DFT results

Formula  Symmetry  System  Method  Electronic DOS in a window of about ±0.2 eV centered on the Fermi energy [states/eV per atom]
Ag₂Pd  I4/mmm, No. 139  (001) slab, 17.8 Å film  PBEsol+SOC  0.376